| Crystal | Case | Theory | Remark | Result |
|---|---|---|---|---|
| aqueous reaction Sc(OH)2(H2O)-OSi(OH)3 + F⁻ (Sc–O cleavage, Sc silicate cluster model) | 3 further explicit waters, etchant at 1 mol/L, a path on which the metal first binds the new group | LC-ωPBE-D3(BJ)/SMD//B3LYP-D4 | this method missed its lab check; the change with temperature is unreliable; the metal has fewer neighbors than in many solids, so may react far more easily than its film; the metal may hold too few waters; ωB97M-V's barriers on metals are below measured ones; forms with a further bridge, which can be much lower, were left out | log10(k_Eyring/s⁻¹) per bond at 80 °C with 1 mol/L etchant 6.2 |
| oxidation of the Ge-Ge bond in the GeH(SiH3)2-GeH3 cluster (a model for SiGe) by CH3C(O)OOH in aqueous medium | 3 further explicit waters, etchant at 1 mol/L, one-step oxidation | PBE0-D3(BJ)/SMD//B3LYP-D4 | this method missed its lab check; B3LYP-D4 and ωB97M-V disagree, so the saddle may be misplaced; ωB97M-V's barriers for Ge and SiGe are far above those from measured etch rates | log10(k_Eyring/s⁻¹) per bond at 25 °C with 1 mol/L etchant -10.2 |
| F⁻-induced Si-N bond rupture with NH4⁺ present in the Si(CH3)2(NH2)-NHSiH3 cluster model of SiCN in aqueous media | 3 further explicit waters, etchant at 1 mol/L, its parts already together, associative path | ωB97M-V/C-PCM//B3LYP-D4 | this method missed its lab check; the change with temperature is unreliable; ωB97M-V's Si-N barriers are far below those from measured etch rates | decadic logarithm of the Eyring–Polanyi rate per bond in s⁻¹ at 80 °C with the pre-formed etchant complex at 1 mol dm⁻³ -0.1 |
| aqueous-phase oxidation of SiH2(SiH3)-SiH3 (a model cluster for silicon) by HO2⁻ at the Si-Si bond | 4 further explicit waters, etchant at 1 mol/L, multistep oxidation | PBE0-D3(BJ)/SMD//B3LYP-D4 | this method missed its lab check; the change with temperature is unreliable | log10(k_Eyring/s⁻¹) per bond at 80 °C with 1 mol/L etchant 4.1 |
| aqueous cleavage of the Si-N bond of Si(OH)3-N(SiH3)2 (a cluster model of silicon nitride) by acetic acid | 3 further explicit waters, etchant at 1 mol/L, associative path | r2SCAN-D4/SMD//B3LYP-D4 | this method missed its lab check; the change with temperature is unreliable; ωB97M-V's Si-N barriers are far below those from measured etch rates | log10(k_Eyring/s⁻¹) per bond at 80 °C with 1 mol/L etchant 0.6 |
| GaF2(H2O)–NHGa(OH)2(H2O) + H3O⁺(aq) (Ga–N acid hydrolysis, GaN cluster model) | 3 further explicit waters, etchant at 1 mol/L, hydrolysis | LC-ωPBE-D3(BJ)/SMD//B3LYP-D4 | this method missed its lab check; the change with temperature is unreliable; the metal has fewer neighbors than in many solids, so may react far more easily than its film; the metal may hold too few waters; ωB97M-V's barriers on metals are below measured ones; forms with a further bridge, which can be much lower, were left out | log10(k_Eyring/s⁻¹) per bond at 80 °C with 1 mol/L etchant 1.3; log10(k_Eyring/s⁻¹) per bond at 160 °C with 1 mol/L etchant 1.5 |
| Si–N bond cleavage in the silicon oxynitride cluster model Si(OSiH3)3-NHSiH3 by H2PO4⁻ in aqueous solution | 3 further explicit waters, etchant at 1 mol/L, associative path | ωB97M-V/C-PCM//B3LYP-D4 | this method missed its lab check; the change with temperature is unreliable; ωB97M-V's Si-N barriers are far below those from measured etch rates | log10(k_Eyring/s⁻¹) per bond at 80 °C with 1 mol/L etchant 0.9; log10(k_Eyring/s⁻¹) per bond at 160 °C with 1 mol/L etchant 0.9 |
| Si-Si bond oxidation of SiH3-SiH3 (silicon cluster model) by H2O2 in aqueous solution | 2 further explicit waters, etchant at 1 mol/L, multistep oxidation | DLPNO-CCSD(T)/CBS//B3LYP-D4 plus ωB97M-V/SMD solvation | this method missed its lab check; the change with temperature is unreliable | log10(k_Eyring/s⁻¹) per bond at 80 °C with 1 mol/L etchant -7.2 |
| OH⁻-induced Si–Si cleavage of Si(SiH3)2(OH)-SiH3 in water (cluster model for Si) | no further explicit waters, etchant at 1 mol/L, associative path | DLPNO-CCSD(T)/CBS//B3LYP-D4 plus ωB97M-V/SMD solvation | this method missed its lab check; the change with temperature is unreliable; with so few waters the barrier may be far off | log10(k_Eyring/s⁻¹) per bond at 80 °C with 1 mol/L etchant 2.9 |
| OH⁻-induced Si–Si cleavage of Si(SiH3)F2-SiH3 in water (cluster model for Si) | 6 further explicit waters, etchant at 1 mol/L, associative path | LC-ωPBE-D3(BJ)/SMD//B3LYP-D4 | this method missed its lab check; the change with temperature is unreliable; the vibrations don't confirm a saddle | log10(k_Eyring/s⁻¹) per bond at 80 °C with 1 mol/L etchant 4.4 |
| the aqueous cleavage of the Si-Si bond of SiH(SiH3)2-SiH3 (a cluster model of silicon) by HF | 1 further explicit water, etchant at 1 mol/L, associative path | r2SCAN-D4/SMD//B3LYP-D4 | this method missed its lab check; the change with temperature is unreliable | log10(k_Eyring/s⁻¹) per bond at 80 °C with 1 mol/L etchant -12.0 |
| F⁻-induced Ge-Si bond rupture with NH4⁺ present in the GeH3-SiH3 cluster model of SiGe in aqueous media | 3 further explicit waters, etchant at 1 mol/L, its parts already together, direct path with no adduct | LC-ωPBE-D3(BJ)/SMD//B3LYP-D4 | this method missed its lab check; the change with temperature is unreliable; rough, as its top isn't a saddle; ωB97M-V's barriers for Ge and SiGe are far above those from measured etch rates | decadic logarithm of the Eyring–Polanyi rate per bond in s⁻¹ at 80 °C with the pre-formed etchant complex at 1 mol dm⁻³ -15.1 |
| aqueous-phase scission of the indium–oxygen bond in InCl2(H2O)-OIn(OH)2(H2O) (a molecular model for In2O3) by HCl | 3 further explicit waters, etchant at 1 mol/L, its parts already together, a path on which the metal first binds the new group | LC-ωPBE-D3(BJ)/SMD//B3LYP-D4 | this method missed its lab check; the change with temperature is unreliable; the metal has fewer neighbors than in many solids, so may react far more easily than its film; the metal may hold too few waters; ωB97M-V's barriers on metals are below measured ones; forms with a further bridge, which can be much lower, were left out | decadic logarithm of the Eyring–Polanyi rate per bond in s⁻¹ at 80 °C with the pre-formed etchant complex at 1 mol dm⁻³ 7.0 |
| the aqueous oxidation of the Ge-Si bond of Ge(OH)2-Si on an edge of a ten-atom cage cut from silicon and capped with H, as on a (100) face, with Si elsewhere (a cluster model of SiGe) by H2O2 | 3 further explicit waters, etchant at 1 mol/L, multistep oxidation | r2SCAN-D4/SMD//B3LYP-D4 | this method missed its lab check; the change with temperature is unreliable; ωB97M-V's barriers for Ge and SiGe are far above those from measured etch rates | log10(k_Eyring/s⁻¹) per bond at 80 °C with 1 mol/L etchant 1.9 |
| wet chemical oxidation of the Si-Ge bond in SiGe (cluster model Si(GeH3)(OH)2-GeH3) by aqueous H2O2 | no further explicit waters, etchant at 1 mol/L, one-step oxidation | PBE0-D3(BJ)/SMD//B3LYP-D4 | this method missed its lab check; the change with temperature is unreliable; ωB97M-V's barriers for Ge and SiGe are far above those from measured etch rates | log10(k_Eyring/s⁻¹) per bond at 80 °C with 1 mol/L etchant -4.8 |
| neutral aqueous hydrolysis of TaO(OH)2–OTaO(OH)2 (a cluster mimicking Ta2O5) at the Ta–O bond | 4 further explicit waters, in pure water, hydrolysis | LC-ωPBE-D3(BJ)/SMD//B3LYP-D4 | this method missed its lab check; the change with temperature is unreliable; the metal has fewer neighbors than in many solids, so may react far more easily than its film; the metal may hold too few waters; ωB97M-V's barriers on metals are below measured ones; forms with a further bridge, which can be much lower, were left out | base-10 logarithm of the per-bond Eyring rate (s⁻¹) in neat water at 80 °C 3.0; base-10 logarithm of the per-bond Eyring rate (s⁻¹) in neat water at 160 °C 4.7 |
| aqueous oxidation of the Si-H bond of Si-H at a corner of a ten-atom cage cut from silicon and capped with H, as on a (111) face (a cluster model of silicon) by H2SO5 | 3 further explicit waters, etchant at 1 mol/L, its parts already together, one-step oxidation | LC-ωPBE-D3(BJ)/SMD//B3LYP-D4 | this method missed its lab check; the change with temperature is unreliable; B3LYP-D4 and ωB97M-V disagree, so the saddle may be misplaced | decadic logarithm of the Eyring–Polanyi rate per bond in s⁻¹ at 80 °C with the pre-formed etchant complex at 1 mol dm⁻³ -10.8; decadic logarithm of the Eyring–Polanyi rate per bond in s⁻¹ at 130 °C with the pre-formed etchant complex at 1 mol dm⁻³ -8.9 |
| Si–Si bond cleavage in SiF3-SiH3 (a cluster model of silicon) via acid hydrolysis with aqueous H3O⁺ | 3 further explicit waters, etchant at 1 mol/L, associative path | PBE0-D3(BJ)/SMD//B3LYP-D4 | this method missed its lab check; the change with temperature is unreliable; probably too high, as the hydronium must stay beside the bond | log10(k_Eyring/s⁻¹) per bond at 80 °C with 1 mol/L etchant -13.7; log10(k_Eyring/s⁻¹) per bond at 160 °C with 1 mol/L etchant -10.7 |
| aqueous Si–N hydrolysis of the Si(OH)3-NHSiH3 cluster model of SiN_x with water as the attacking species | 2 further explicit waters, in pure water, associative path | r2SCAN-D4/SMD//B3LYP-D4 | this method missed its lab check; the change with temperature is unreliable; ωB97M-V's Si-N barriers are far below those from measured etch rates | base-10 logarithm of the per-bond Eyring rate (s⁻¹) in neat water at 80 °C 0.4; base-10 logarithm of the per-bond Eyring rate (s⁻¹) in neat water at 160 °C 0.9 |
| cleavage of the Si–N bond of the silicon nitride cluster model SiF3-NHSiH3 by HF in aqueous solution | no further explicit waters, etchant at 1 mol/L, associative path | DLPNO-CCSD(T)/CBS//B3LYP-D4 plus ωB97M-V/SMD solvation | this method missed its lab check; the change with temperature is unreliable; ωB97M-V's Si-N barriers are far below those from measured etch rates | log10(k_Eyring/s⁻¹) per bond at 80 °C with 1 mol/L etchant -1.7 |
| Si–Ge bond cleavage in SiH2F-GeH3 (a cluster model of SiGe) by OH⁻ in aqueous solution | 3 further explicit waters, etchant at 1 mol/L, associative path | r2SCAN-D4/SMD//B3LYP-D4 | this method missed its lab check; the change with temperature is unreliable; rough, as its top isn't a saddle; ωB97M-V's barriers for Ge and SiGe are far above those from measured etch rates | log10(k_Eyring/s⁻¹) per bond at 80 °C with 1 mol/L etchant 7.1 |
| Si-Si oxidation step for Si in NH3/H2O2/H2O solution (cluster model: SiH(SiH3)(OH)-SiH3) | 3 further explicit waters, etchant at 1 mol/L, its parts already together, multistep oxidation | LC-ωPBE-D3(BJ)/SMD//B3LYP-D4 | this method missed its lab check; the change with temperature is unreliable | decadic logarithm of the Eyring–Polanyi rate per bond in s⁻¹ at 80 °C with the pre-formed etchant complex at 1 mol dm⁻³ 1.1 |
| Si–N bond cleavage in SiF3-NHCH3 (a cluster model of SiCN) by HF2⁻ in aqueous solution | 3 further explicit waters, etchant at 1 mol/L, associative path | LC-ωPBE-D3(BJ)/SMD//B3LYP-D4 | this method missed its lab check; the change with temperature is unreliable; ωB97M-V's Si-N barriers are far below those from measured etch rates | log10(k_Eyring/s⁻¹) per bond at 80 °C with 1 mol/L etchant 3.3 |
| wet-etch step in which aqueous NH2O⁻ cleaves the Ge-H bond of the Ge cluster model GeH(GeH3)2-H | 3 further explicit waters, etchant at 1 mol/L, associative path | r2SCAN-D4/SMD//B3LYP-D4 | this method missed its lab check; the change with temperature is unreliable; ωB97M-V's barriers for Ge and SiGe are far above those from measured etch rates | log10(k_Eyring/s⁻¹) per bond at 80 °C with 1 mol/L etchant -4.5 |